a CuAu-type NiPt(001) slab was studied in DFT-r2SCAN, where its work function equals 4.2 eV. Within DFT-r2SCAN, the (10-10) surface of SrTa2N3 (P63/mcm) is found to have a work function of 2.5 eV.